compound  functional  remark  segregation energy from its most stable site in bulk Ru (negative if bound) [eV]
grain-boundary diffusion of F along the (10-11)[1-210] symmetric tilt boundary of hcp Ru  PBEsol  the same calculation in r2SCAN missed its lab check  -0.73